Computed values

RPBE on r2SCAN geometries run on cubic Ni₃Si (Pm3̄m), Nb_Ni, rich limits set by the pure elements or spontaneous vacancies, ignoring other compounds (remark: not checked against measurements) finished: dissolution energy of Nb from bulk Nb (Ni-rich) = 1.01 eV, dissolution energy of Nb from bulk Nb (Si-rich) = 0.44 eV
optB86b-vdW on r2SCAN geometries run on TaC (Fm-3m), Be on C's site (remark: not checked against measurements) finished: solution energy of Be relative to bulk Be and diamond = 1.85 eV